First-principles data

non-crystalline In-Ga oxide of metal composition In:Ga = 1:2, O atom (bonded to 3 Ga at 1.85 to 2.02 Å), defect-free quenched configuration #7 by r²SCAN with semicore states (remark: such values missed their lab check; a learned potential made the glass) → ¹⁷O quadrupolar coupling constant C_Q 6.21 MHz